Calculated properties

We ran PBEsol+DMFT on Sc4RhCo2Zn (space group R-3m) and found that its largest local d moment surviving at long times in the paramagnet is 0.311 Bohr magnetons and its highest instantaneous on-site magnetic moment of the d electrons is 1.467 Bohr magnetons.